Li₂AgF₄ (I4/mmm) by r2SCAN → volumetric mass density 4.01 g/cm3, E_hull (compound itself excluded from the hull) 109 meV atom⁻¹, E_coh 3.64 eV/atom
PaBeGe (P4/nmm) by r2SCAN → volumetric mass density 9.80 g/cm3, E_hull (compound itself excluded from the hull) 268 meV atom⁻¹, E_coh 4.88 eV/atom, electronic density of states at the Fermi level N(E_F) 1.15 per eV per atom